Q: What does r2SCAN with HSE06 band edges give for TaRh₃ in contact with 4H-SiC(0001) (remark: this method failed its lab check)?
A: The electron barrier is 1.88 eV and the hole barrier is 1.25 eV.

Q: What does r2SCAN with HSE06 band edges give for VNi₂ in contact with Ge(110) (remark: this method failed its lab check)?
A: The electron barrier is 0.57 eV and the hole barrier is 0.08 eV.